AgIn2N [P4/mmm] / PBE+D3(BJ) / density of states at the Fermi level 0.384 states/eV per atom
Ba2NbZrO6 [P4/mmm] / GGA-PBE / density of states at the Fermi level 0.222 states/eV per atom
PtNiSi [F-43m] / LDA / density of states at the Fermi level 0.565 states/eV per atom / Fermi velocity averaged over the Fermi surface 7.096 10⁵ m/s
NbSeTe [R3m], using the MoSeTe cell parameters / LDA / density of states at the Fermi level 1.312 states/eV per atom / Fermi velocity averaged over the Fermi surface 2.156 10⁵ m/s
Cu / WC+SOC / density of states at the Fermi level 0.319 states/eV per atom / Fermi velocity averaged over the Fermi surface 10.80 10⁵ m/s
Heusler MgNi2In [Fm-3m], +1.5% biaxial strain in the (001) plane, other dimensions held / GGA-PBE / density of states at the Fermi level 0.618 states/eV per atom / Fermi velocity averaged over the Fermi surface 5.755 10⁵ m/s / strain energy E_s 4.224 meV atom⁻¹ / average in-plane normal stress (+ tensile, − compressive) 3.210 GPa
HfTaNi2 [P4/mmm] / r²SCAN / density of states at the Fermi level 0.939 states/eV per atom / Fermi velocity averaged over the Fermi surface 3.612 10⁵ m/s
Ta2NbC3 [P-3m1] / LDA (remark: doubtful) / density of states at the Fermi level 0.299 states/eV per atom
ordered Hf0.6Zr0.4N [C2/m], -2.4% strain applied along the [001] axis / optB88-vdW / density of states at the Fermi level 0.289 states/eV per atom
CuBiO2 [P4mm] / LDA (VWN) / density of states at the Fermi level 0.189 states/eV per atom / Fermi velocity averaged over the Fermi surface 5.203 10⁵ m/s
YCd2Si2 [P-3m1], using the YAl2Si2 cell parameters / GGA-PBE / density of states at the Fermi level 0.333 states/eV per atom
PbGa9 [C2], on the lattice of PbSi9 / GGA-PBEsol / density of states at the Fermi level 0.370 states/eV per atom
ordered Mg0.75Cd0.25 [P63/mmc] / r²SCAN (remark: doubtful: the k-mesh, or the interpolation on it, may be too coarse) / density of states at the Fermi level 0.342 states/eV per atom
TiV3O6 [R3], biaxially strained by +0.5% in the (0001) plane / GGA-PBEsol / density of states at the Fermi level 0.586 states/eV per atom / spin polarisation near the Fermi level 36.12 % / maximum spin magnetic moment on a single atom 1.230 Bohr magnetons / strain energy E_s 0.461 meV atom⁻¹ / average in-plane normal stress (+ tensile, − compressive) 1.467 GPa
Fe [Fm-3m] / GGA-PBEsol (remark: doubtful) / density of states at the Fermi level 1.648 states/eV per atom / Fermi velocity averaged over the Fermi surface 3.756 10⁵ m/s
HfIr2 [Fd-3m] / r²SCAN / density of states at the Fermi level 0.865 states/eV per atom
TiMoSe2S2 [P-6m2] / PBE+D3(BJ) / density of states at the Fermi level 0.226 states/eV per atom
Cs2AuSbI6 [P4/mmm] / r²SCAN (remark: doubtful) / density of states at the Fermi level 0.165 states/eV per atom
CuCoPtNi [Pmmm] / r²SCAN / density of states at the Fermi level 0.596 states/eV per atom / Fermi velocity averaged over the Fermi surface 4.849 10⁵ m/s / spin polarisation near the Fermi level -55.30 % / maximum spin magnetic moment on a single atom 2.125 Bohr magnetons
GaAs [P63/mmc] / GGA-PBEsol / density of states at the Fermi level 0.407 states/eV per atom / Fermi velocity averaged over the Fermi surface 8.427 10⁵ m/s / ΔE relative to the ZB phase 276.7 meV atom⁻¹
V3Cu3Sn2 [P-6m2], using the Mn3Cu3Sn2 cell parameters / PW91 / density of states at the Fermi level 0.787 states/eV per atom
SrZr3O6 [P4/mmm] / GGA-PBE / density of states at the Fermi level 0.567 states/eV per atom
SrHfBi2Sb4 [P4/mmm], under an applied pressure of 3 GPa / LDA (VWN) (remark: doubtful: the k-mesh, or the interpolation on it, may be too coarse) / density of states at the Fermi level 0.734 states/eV per atom
ZnSiPBi [R3m], under an applied pressure of 1 GPa / GGA-PBE (remark: doubtful: the k-mesh, or the interpolation on it, may be too coarse) / density of states at the Fermi level 0.651 states/eV per atom / Fermi velocity averaged over the Fermi surface 5.225 10⁵ m/s